Computed values

crystal; space group; method; formation energy [eV per atom]
Mg6Cd4Ti8O9; P-3m1, no. 164; r2SCAN meta-GGA; -1.96
AgCuAl2O4; C2/c, no. 15; r2SCAN+rVV10; -2.26